The (11-20) surface of La2Cu2GeSn (P-6m2) (4.4 Å film) was studied in DFT (r2SCAN), where its calculated lowest direct band-gap energy E<sub>dir</sub> equals 0.338 eV.

The (010) surface plane of Ca<sub>3</sub>YZr<sub>2</sub>N<sub>6</sub> (C2/m) (5.0 Å thick film) was studied in PET-MAD-S 1.6 (machine-learned potential), where its specific surface energy equals 2.52 J m⁻².